Calculated properties

* Co5B2Si in Fmmm: DFT (PBEsol) (remark: doubtful: it relaxed to a cell whose proportions differ from the given one's by over 8%) N(E) within ~0.4 eV of EF 0.985 states/eV per atom, spin polarisation of the electronic states near the Fermi level -23.97 %, largest atomic spin magnetic moment 0.603 Bohr magnetons
* Sn7Ge6Si3 in P3m1: BEEF-vdW N(E) within ~0.4 eV of EF 0.155 states/eV per atom